When CaSc$_5$Al$_3$ in P6$_3$/mcm, #193 is calculated with r²SCAN, the elastic constant C$_{11}$ is 136 GPa, the elastic constant C$_{12}$ is 46.0 GPa, the elastic constant C$_{13}$ is 23.9 GPa, the elastic constant C$_{33}$ is 121 GPa and the elastic constant C$_{44}$ is 47.2 GPa.
We ran r²SCAN on Sc$_4$Ir$_2$Cu$_3$ in P-3m1, #164 and found that its DOS at E$_F$ with SOC is 0.51 per eV per atom and its E$_{coh}$ (SOC) is 5.07 eV/atom.
When CePaSi2O8 in I-4m2 is calculated with r²SCAN, the 5f-projected electron count per Pa site in the occupied bands is 1.4, the centroid of the occupied Pa 5f PDOS (E$_{VBM}$ = 0) is -4.59 eV, the 3p-projected electron count per Si site in the occupied bands is 0.8, the centroid of the occupied Si 3p PDOS (E$_{VBM}$ = 0) is -7.00 eV, the 2p-projected electron count per O site in the occupied bands is 4.9 and the centroid of the occupied O 2p PDOS (E$_{VBM}$ = 0) is -5.37 eV.
When CuRuO$_3$F in P-1, #2 is calculated with r²SCAN, the effective mass of holes in a direction inclined at 22° to [1−11] is 2.1 m_0, the effective mass of holes in a direction inclined at 23° to [10−1] is 3.4 m_0 and the effective mass of holes in a direction inclined at 17° to [110] is 6.9 m_0.